{"formula": "amorphous hydrogenated silicon carbonitride (a-SiCN:H) containing 39 at.% hydrogen (Si36N22C28H54 model)", "case": "reaction Si-CH3 + HCl → Si-Cl + CH4 of one molecule with one Si-CH3 bond, local environment of one bond selected as typical: 1.87 Å long, 1 H and 3 C on the attacked Si, 3 H and 1 Si on the outgoing C, whose other bonds lie at 105°, 113° and 114° to it", "xc": "rev-vdW-DF2 on r²SCAN+rVV10 geometries", "remark": "not checked against measurements; the glass is a bond-switching model", "energy of the molecule beside the bond before it reacts (relative to the free gas and the empty glass) [eV]": -0.60}
{"formula": "organosilicate glass (SiCOH) in porous form (methyl:Si = 2:3, cell formula Si27C18O45H54)", "case": "reaction Si-CH3 + NH3 → Si-NH2 + CH4 of one molecule with one Si-CH3 bond, at one 1.84 Å bond picked for a low transition state and for a low product, with the attacked Si bonded to 3 O and 1 C, and the leaving C to 3 H and 1 Si at angles of 111°, 111° and 111° to the bond", "xc": "r²SCAN on r²SCAN+rVV10 geometries", "remark": "not checked against measurements; the glass is a bond-switching model", "energy of the molecule beside the bond before it reacts (relative to the free gas and the empty glass) [eV]": -0.23}
{"formula": "normal-density amorphous SiO2 generated by bond switching", "case": "reaction Si-O + HF → Si-F + H-O of one molecule with one Si-O bond, scission of one 1.64 Å bond chosen for its low-energy product, with 4 O around the attacked silicon and 2 Si subtending 143° at the leaving oxygen", "xc": "rev-vdW-DF2 on r²SCAN+rVV10 geometries", "remark": "not checked against measurements; the glass is a bond-switching model", "energy of the molecule beside the bond before it reacts (relative to the free gas and the empty glass) [eV]": -0.33}
{"formula": "hydrogenated amorphous silicon carbide (SiC:H) with 42% H (modelled as Si40C44H60)", "case": "reaction Si-H + HF → Si-F + H2 of one molecule with one Si-H bond, at one 1.5 Å bond picked for a low product, with the attacked Si bonded to 1 H and 3 C, and the leaving H to 1 Si", "xc": "r²SCAN+rVV10", "remark": "not checked against measurements; the glass is a bond-switching model", "energy of the molecule beside the bond before it reacts (relative to the free gas and the empty glass) [eV]": -0.45}
{"formula": "glassy phosphosilicate network of composition Si32P4O74 with 0.125 P atoms per Si", "case": "reaction P-O + HCl → P-Cl + H-O of one molecule with one P-O bond, local environment of one typical 1.57 Å bond: 4 O around the attacked P, 1 P and 1 Si around the departing O, with a 134° bond angle at the latter", "xc": "r²SCAN+rVV10", "remark": "not checked against measurements; the glass is a bond-switching model", "energy of the molecule beside the bond before it reacts (relative to the free gas and the empty glass) [eV]": -0.44}
{"formula": "amorphous Si28B6P4O75 (BPSG, 3 B : 2 P : 14 Si)", "case": "reaction P-O + H2 → P-H + H-O of one molecule with one P-O bond, for cleavage of an individual 1.58 Å P–O bond chosen for a low-lying transition state, target P bearing 4 O, departing O shared by 1 P and 1 Si, bridging angle 122°", "xc": "PBE0-D3(BJ) on r²SCAN+rVV10 geometries", "remark": "not checked against measurements; the glass is a bond-switching model", "energy of the molecule beside the bond before it reacts (relative to the free gas and the empty glass) [eV]": -0.07}